HSE06-D3(BJ)//r2SCAN+rVV10 run on (0001) face of β-Si3N4 carrying 6.0 Si–H and 6.0 NH per nm², etch step (*N)2(*NH)SiH + HF(g) + HF(g) → (*N)(*NH)SiHF + *NH + HF(g) (HF breaking the Si-N back bond (to *N), with a second HF as the proton's relay), 1.50 nm² cell (remark: not checked against measurements) finished: simultaneous adsorption energy of both reactant molecules (below zero when bound) = -0.95 eV, reaction energy ΔE_r (free reactants → free products) = 0.06 eV, reaction energy E_rxn (separated reactants to separated products, best of the sites sampled) = -0.34 eV, energy of reaction from infinitely separated reactants to surface-bound products prior to desorption = -0.30 eV